With r2SCAN, we obtain for Ag substituting for Al (site 1 of 2) in D022 NbAl3 in I4/mmm (1 in 27) a lattice constant a of 3.846 Å, a lattice constant c of 8.596 Å, a mean distance from the doped site to its 12 nearest neighbours of 2.842 Å and a change in volume per atom of 0.837 %.
Calculations on the point defect Hf_Zr (8-fold site) in tetragonal Zr4MnRh3 in #123 (on 1 of 16 sublattice sites) with r2SCAN yield a lattice constant a of 3.273 Å, a lattice constant c of 12.85 Å, a mean distance from the doped site to its 8 nearest neighbours of 2.796 Å and a change in volume per atom of -0.160 %.